Simulation summary

Ni5Cu in P-6m2, (11-20) surface, 3.7 Å film | DFT (r2SCAN) | net magnetic moment μ 0.7 Bohr magnetons per atom
CMgN2(110) surface in I-42d, No. 122, 12.6 Å thick | vdW-DF2 (remark: doubtful: the cells may differ in a second way, such as a distortion that only some of them made, so their differences needn't come from the stated change) | VBM depth below vacuum 6.5 eV
ilmenite CdO3Sn, In dopant on a Cd site, 1/8 substitution | DFT-LDA (remark: doubtful: it includes the strain energy of another functional's geometry) | ΔE_sub -0.6 eV
AsPSe2Y4 in P2/m, No. 10, neutral Se-on-As antisite, cell size N_atoms = 32 | r²SCAN+SOC | electronic DOS in a window of about ±0.4 eV centered on the Fermi energy 0.327 states/eV per atom
BaPt4Si4(100) surface in I4/m, No. 87, 16.9 Å thick | r²SCAN+SOC | work function Φ 4.2 eV
Mo3NbV in Cmcm, No. 63 | DFT (r2SCAN) | atomic volume 16 Å3/atom
GeMn2SiY, (100)-cut slab, slab thickness of about 8 Å | DFT (r2SCAN) | net magnetic moment μ 1.4 Bohr magnetons per atom
Pt4Zn3Ga in I4/mmm, (100) surface, 10.0 Å film | DFT (r2SCAN) | nearest-neighbor distance averaged over all atoms 2.614 Å | height difference between the highest and lowest nuclei in the film 8.831 Å | separation of the closest pair of atoms 2.531 Å
AlY2Zn2, (100)-cut slab, slab thickness of about 10 Å, surface indexed in the ordered cell | hybrid DFT (HSE06) | calculated band gap 0.0 eV
HfO4Sn in Pmmm, No. 47 | r²SCANh | calculated widest gap in the density of states around EF 3.636 eV | calculated E_LUMO − E_HOMO 3.636 eV
Co8Mo3Sc in P-1, No. 2, middle pair | r²SCAN+rVV10 (remark: doubtful: it includes the strain energy of another functional's geometry) | energy of the pair relative to the two isolated defects -1.478 eV
C7Hf3NbTa3 in I4mm, No. 107 | DFT (r2SCAN) | electronic DOS in a window of about ±0.4 eV centered on the Fermi energy 0.254 states/eV per atom